First-principles data

amorphous indium gallium zinc oxide with an atomic ratio of In:Ga:Zn = 4:1:1, In atom (bonded to 6 O; 2.76 Å from the defect) at interstitial H (charge -1; as H on metal; nearest metals Ga at 1.6 Å, In at 2.8 Å, In at 3.1 Å, In at 3.3 Å and Ga at 3.3 Å) by HSE06 on r2SCAN geometries (remark: such values missed their lab check, which had only other elements; a learned potential made the glass; usually not the lowest form at this charge) => C_Q(¹¹⁵In) 178 MHz